Simulation summary

At the HSE06@PBE level, LiH2OI (Cmcm) shows a calculated band gap of 4.8 eV.
According to DFT (r2SCAN), V2ZrHfSi4 (Pm) has a D(E) averaged from about 0.2 eV below to about 0.2 eV above EF of 0.570 states/eV per atom.
At the DFT (r2SCAN) level, anatase HfO2 (I41/amd) (-0.5% biaxial strain in the (001) plane) shows a calculated Eg (direct) of 5.368 eV. As measured, unstrained HfO2 (phase not stated) has a smallest direct gap of 5.9 eV.
At the DFT (PBEsol) level, Ni3Co3In2C2 (P-4m2) shows a net magnetization of 0.0 μ_B/atom.
At the DFT (PBEsol) level, Sn2SSe (P4/nmm) shows an average volume per atom of 25 Å^3/atom.
According to DFT (PBE), Zn2Cu3Ca (Cmmm) (-2% biaxial strain in the (010) plane) has a longest Cu bond length in the first coordination shell of 2.614 Å.
At the Tersoff (force field) level, β-BeO (+1% biaxial strain in the (001) plane) shows a strain energy of 2.582 meV atom⁻¹ and an average in-plane stress (tensile positive) of 4.747 GPa.
According to optB88-vdW, AlYLa2O6 (P-6m2) has a calculated Eg (direct) of 3.624 eV.